Calculated properties

crystal	space group	theory	5p-projected electron count per Cs site in the occupied bands	band center ε_5p − E_VBM of occupied Cs states [eV]	4d-projected electron count per Ag site in the occupied bands	band center ε_4d − E_VBM of occupied Ag states [eV]	3d-projected electron count per Ti site in the occupied bands	band center ε_3d − E_VBM of occupied Ti states [eV]
orthorhombic Cs2Ag2TiTe4	C222, no. 21	r2SCAN+rVV10	6.0	-8.74	9.9	-4.04	2.8	-1.75